Calculated properties

When a neutral Sc interstitial in Sc3InO2 (Pmmn) (24-atom cell, from the pure elements) is calculated with DFT (PBEsol), the formation energy is 3.62 eV. We ran MACE-MPA-0+D3(BJ) (machine-learned potential) on a neutral N-site vacancy (VN) (site 2 of 8) in monoclinic Sc₃GaAl₄N₈ (Cm) (32 atoms per supercell, pure elements as reference) and found that its formation energy is 4.28 eV. We ran SCAN+rVV10 on a neutral Nb antisite on the In site (Nb_In) in cubic NbV₄In (F4̄3m) (24 atoms per supercell, pure elements as reference) (remark: doubtful: it includes the strain energy of another functional's geometry) and found that its formation energy is -0.32 eV. We ran DFT (r2SCAN) on a neutral Pt-on-Ru antisite (site 2 of 2) in Ru4Pt3 (I4/mmm) (35-atom cell, Ru-rich) and found that its formation energy is 0.03 eV.